Computed values

Formula; Space group; Functional; Remark; Result
Ga2Sn2O3 (gallium tin oxide); P-3, no. 147; r2SCAN+rVV10; the magnetic order is undecided; "largest atomic moment 0.16 μB; magnetisation 0.01 T; size of the spin polarisation at Fermi level 2 %"
YThFe4B4; P4/mmm; r2SCAN; the magnetic order is undecided; "largest atomic moment 1.64 μB; magnetisation 0.00 T; size of the spin polarisation at Fermi level 0.00 %; lead of parallel spins over the best other order -4 meV per magnetic atom"
Ti6V9Al intermetallic; Pm-3m, no. 221; r2SCAN; -; "largest atomic moment 2.06 μB; magnetisation 0.00 T; size of the spin polarisation at Fermi level 0.00 %"
V2MoO4 (vanadium molybdenum oxide); Cc, no. 9; r2SCAN+U; the magnetic order is undecided; "largest atomic moment 1.84 μB; magnetisation 0.00 T"